Computed values

Compound & Case & Theory & Remark & Zero-point energy correction to the adsorption energy prior to reaction [eV] & Zero-point energy difference, product minus isolated reactants [eV] \\
\hline
Al$_2$O$_3$ (amorphous, clean surface) & etch step HCl(g) → Cl (on 1 Al) + H (on 1 O) (HCl splitting its H-Cl bond, starting over Al and O), cell area 1.11 nm² & r²SCAN+rVV10 & one patch of a glass that a learned potential made & 0.06 & 0.14 \\